Simulation summary

compound  symmetry  theory  elastic Debye temperature θD [K]
LaIrPd  Imma, no. 74  DFT (r2SCAN)  237.7